{"compound": "polar o-Hf0.25Zr0.75O2 with 12.5% of the cations replaced by Y and 3.12% of the O sites left vacant as compensation", "system": "stress-free, one quasi-random Zr21Hf7Y4O62 cell", "method": "r²SCAN+rVV10", "remark": "a more distorted form of the stress-free polar phase is lower", "Bader charge of Y (average) [e]": 2.25, "Bader charge of Zr (average) [e]": 2.68, "Bader charge of Hf (average) [e]": 2.72, "Bader charge of O (average) [e]": -1.36}